First-principles data

RbPS2 in Cc by DFT (PBEsol) → bulk modulus 13 GPa